Simulation summary

Within DFT-r2SCAN, NbCo5 (#216) is found to have an interband imaginary permittivity ε″ at 0.5 eV of 133, an interband imaginary permittivity ε″ at 0.75 eV of 94, an interband imaginary permittivity ε″ at 1 eV of 61, an interband imaginary permittivity ε″ at 1.25 eV of 39, an interband imaginary permittivity ε″ at 1.5 eV of 31 and an interband imaginary permittivity ε″ at 2 eV of 22. Ti2PtCu2AuZn2 (#115) was studied in DFT-r2SCAN, where its interband imaginary permittivity ε″ at 3 eV equals 12 and its interband imaginary permittivity ε″ at 5 eV equals 9.4. Within r2SCAN+rVV10, Cu2GeTe2Se (Imm2) is found to have an interband imaginary permittivity ε″ at 0.5 eV of 20, an interband imaginary permittivity ε″ at 0.75 eV of 13, an interband imaginary permittivity ε″ at 1 eV of 12, an interband imaginary permittivity ε″ at 1.25 eV of 12, an interband imaginary permittivity ε″ at 1.5 eV of 8.8 and an interband imaginary permittivity ε″ at 2 eV of 5.2. Ba2Pt2InSn3 (Cm) was studied in DFT-r2SCAN, where its interband imaginary permittivity ε″ at 3 eV equals 12 and its interband imaginary permittivity ε″ at 5 eV equals 6.3. Within DFT-r2SCAN, Hf6ZnBi2 (#189) is found to have an interband imaginary permittivity ε″ at 0.5 eV of 24, an interband imaginary permittivity ε″ at 0.75 eV of 28, an interband imaginary permittivity ε″ at 1 eV of 29, an interband imaginary permittivity ε″ at 1.25 eV of 29, an interband imaginary permittivity ε″ at 1.5 eV of 20 and an interband imaginary permittivity ε″ at 2 eV of 22. Pd3Ag5 (Cmmm) was studied in DFT-r2SCAN, where its interband imaginary permittivity ε″ at 0.5 eV equals 7.8, its interband imaginary permittivity ε″ at 0.75 eV equals 5.8, its interband imaginary permittivity ε″ at 1 eV equals 10, its interband imaginary permittivity ε″ at 1.25 eV equals 13, its interband imaginary permittivity ε″ at 1.5 eV equals 14 and its interband imaginary permittivity ε″ at 2 eV equals 13. YRhAgIn (#216) was studied in DFT-r2SCAN, where its interband imaginary permittivity ε″ at 3 eV equals 6.8 and its interband imaginary permittivity ε″ at 5 eV equals 10. Mg4CuAu3 (#166) was studied in DFT-r2SCAN, where its interband imaginary permittivity ε″ at 3 eV equals 3.3 and its interband imaginary permittivity ε″ at 5 eV equals 2.9. Within DFT-r2SCAN, YMo2Si2C (P4/mmm) is found to have an interband imaginary permittivity ε″ at 0.5 eV of 49, an interband imaginary permittivity ε″ at 0.75 eV of 35, an interband imaginary permittivity ε″ at 1 eV of 29, an interband imaginary permittivity ε″ at 1.25 eV of 24, an interband imaginary permittivity ε″ at 1.5 eV of 25 and an interband imaginary permittivity ε″ at 2 eV of 23. YSc5Rh4 (#123) was studied in DFT-r2SCAN, where its interband imaginary permittivity ε″ at 0.5 eV equals 109, its interband imaginary permittivity ε″ at 0.75 eV equals 60, its interband imaginary permittivity ε″ at 1 eV equals 37, its interband imaginary permittivity ε″ at 1.25 eV equals 22, its interband imaginary permittivity ε″ at 1.5 eV equals 15 and its interband imaginary permittivity ε″ at 2 eV equals 11. Mg2GaGe (#11) was studied in DFT-r2SCAN, where its interband imaginary permittivity ε″ at 3 eV equals 33 and its interband imaginary permittivity ε″ at 5 eV equals 5.7. Within DFT-r2SCAN, Pd3Pt2Au (#123) is found to have an interband imaginary permittivity ε″ at 0.5 eV of 131, an interband imaginary permittivity ε″ at 0.75 eV of 72, an interband imaginary permittivity ε″ at 1 eV of 47, an interband imaginary permittivity ε″ at 1.25 eV of 35, an interband imaginary permittivity ε″ at 1.5 eV of 28 and an interband imaginary permittivity ε″ at 2 eV of 18. Ba2Pd3CuSn4 (#115) was studied in DFT-r2SCAN, where its interband imaginary permittivity ε″ at 3 eV equals 5.8 and its interband imaginary permittivity ε″ at 5 eV equals 6.3. Within DFT-r2SCAN, Ta3Mn2Ru (P4/mmm) is found to have an interband imaginary permittivity ε″ at 0.5 eV of 48, an interband imaginary permittivity ε″ at 0.75 eV of 28, an interband imaginary permittivity ε″ at 1 eV of 19, an interband imaginary permittivity ε″ at 1.25 eV of 18, an interband imaginary permittivity ε″ at 1.5 eV of 21 and an interband imaginary permittivity ε″ at 2 eV of 30. Mg6AgGa (I4/mmm) was studied in DFT-r2SCAN, where its interband imaginary permittivity ε″ at 0.5 eV equals 106, its interband imaginary permittivity ε″ at 0.75 eV equals 95, its interband imaginary permittivity ε″ at 1 eV equals 50, its interband imaginary permittivity ε″ at 1.25 eV equals 34, its interband imaginary permittivity ε″ at 1.5 eV equals 41 and its interband imaginary permittivity ε″ at 2 eV equals 14. Sc6Pt5Ge (#10) was studied in DFT-r2SCAN, where its interband imaginary permittivity ε″ at 0.5 eV equals 103, its interband imaginary permittivity ε″ at 0.75 eV equals 49, its interband imaginary permittivity ε″ at 1 eV equals 29, its interband imaginary permittivity ε″ at 1.25 eV equals 17, its interband imaginary permittivity ε″ at 1.5 eV equals 12 and its interband imaginary permittivity ε″ at 2 eV equals 8.2. CaAg2Sn (Fm-3m) was studied in DFT-r2SCAN, where its interband imaginary permittivity ε″ at 0.5 eV equals 14, its interband imaginary permittivity ε″ at 0.75 eV equals 19, its interband imaginary permittivity ε″ at 1 eV equals 25, its interband imaginary permittivity ε″ at 1.25 eV equals 21, its interband imaginary permittivity ε″ at 1.5 eV equals 22 and its interband imaginary permittivity ε″ at 2 eV equals 37. Within DFT-r2SCAN, Zr4SnSiC2 (P-6m2) is found to have an interband imaginary permittivity ε″ at 0.5 eV of 57, an interband imaginary permittivity ε″ at 0.75 eV of 26, an interband imaginary permittivity ε″ at 1 eV of 23, an interband imaginary permittivity ε″ at 1.25 eV of 22, an interband imaginary permittivity ε″ at 1.5 eV of 21 and an interband imaginary permittivity ε″ at 2 eV of 17. Au8Al2Sn (#12) was studied in DFT-r2SCAN, where its interband imaginary permittivity ε″ at 0.5 eV equals 114, its interband imaginary permittivity ε″ at 0.75 eV equals 70, its interband imaginary permittivity ε″ at 1 eV equals 50, its interband imaginary permittivity ε″ at 1.25 eV equals 38, its interband imaginary permittivity ε″ at 1.5 eV equals 31 and its interband imaginary permittivity ε″ at 2 eV equals 20. Ag3Mg2SnS6 (#12) was studied in DFT-r2SCAN, where its interband imaginary permittivity ε″ at 3 eV equals 3.8 and its interband imaginary permittivity ε″ at 5 eV equals 8.7. Cr2MnNi9 (#123) was studied in DFT-r2SCAN, where its interband imaginary permittivity ε″ at 0.5 eV equals 84, its interband imaginary permittivity ε″ at 0.75 eV equals 61, its interband imaginary permittivity ε″ at 1 eV equals 43, its interband imaginary permittivity ε″ at 1.25 eV equals 38, its interband imaginary permittivity ε″ at 1.5 eV equals 24 and its interband imaginary permittivity ε″ at 2 eV equals 32. CaPd4Zn2Ga (R-3m) was studied in DFT-r2SCAN, where its interband imaginary permittivity ε″ at 3 eV equals 7.0 and its interband imaginary permittivity ε″ at 5 eV equals 5.5. Within DFT-r2SCAN, V3Mo2Rh (#123) is found to have an interband imaginary permittivity ε″ at 0.5 eV of 98, an interband imaginary permittivity ε″ at 0.75 eV of 98, an interband imaginary permittivity ε″ at 1 eV of 96, an interband imaginary permittivity ε″ at 1.25 eV of 64, an interband imaginary permittivity ε″ at 1.5 eV of 51 and an interband imaginary permittivity ε″ at 2 eV of 31. Sc6Rh5In (#71) was studied in DFT-r2SCAN, where its interband imaginary permittivity ε″ at 3 eV equals 8.3 and its interband imaginary permittivity ε″ at 5 eV equals 11. TaNb2Tc3 (#123) was studied in DFT-r2SCAN, where its interband imaginary permittivity ε″ at 3 eV equals 29 and its interband imaginary permittivity ε″ at 5 eV equals 20. Within DFT-r2SCAN, LaRhAl2 (Cmcm) is found to have an interband imaginary permittivity ε″ at 0.5 eV of 58, an interband imaginary permittivity ε″ at 0.75 eV of 36, an interband imaginary permittivity ε″ at 1 eV of 30, an interband imaginary permittivity ε″ at 1.25 eV of 25, an interband imaginary permittivity ε″ at 1.5 eV of 24 and an interband imaginary permittivity ε″ at 2 eV of 17. Within DFT-r2SCAN, Sm5Ga3 (#130) is found to have an interband imaginary permittivity ε″ at 0.5 eV of 50, an interband imaginary permittivity ε″ at 0.75 eV of 44, an interband imaginary permittivity ε″ at 1 eV of 43, an interband imaginary permittivity ε″ at 1.25 eV of 35, an interband imaginary permittivity ε″ at 1.5 eV of 26 and an interband imaginary permittivity ε″ at 2 eV of 13. BaCu2Sb3 (#139) was studied in r2SCAN+rVV10, where its interband imaginary permittivity ε″ at 0.5 eV equals 27, its interband imaginary permittivity ε″ at 0.75 eV equals 19, its interband imaginary permittivity ε″ at 1 eV equals 19, its interband imaginary permittivity ε″ at 1.25 eV equals 17, its interband imaginary permittivity ε″ at 1.5 eV equals 17 and its interband imaginary permittivity ε″ at 2 eV equals 15. LiPrSn (#186) was studied in DFT-r2SCAN, where its interband imaginary permittivity ε″ at 3 eV equals 9.3 and its interband imaginary permittivity ε″ at 5 eV equals 10. Zr6CuBi2 (#189) was studied in DFT-r2SCAN, where its interband imaginary permittivity ε″ at 3 eV equals 13 and its interband imaginary permittivity ε″ at 5 eV equals 9.6. TbNi2B2C (#139) was studied in DFT-r2SCAN, where its interband imaginary permittivity ε″ at 0.5 eV equals 24, its interband imaginary permittivity ε″ at 0.75 eV equals 24, its interband imaginary permittivity ε″ at 1 eV equals 18, its interband imaginary permittivity ε″ at 1.25 eV equals 15, its interband imaginary permittivity ε″ at 1.5 eV equals 17 and its interband imaginary permittivity ε″ at 2 eV equals 18. CaRh2Zn3 (P6/mmm) was studied in DFT-r2SCAN, where its interband imaginary permittivity ε″ at 3 eV equals 13 and its interband imaginary permittivity ε″ at 5 eV equals 5.4.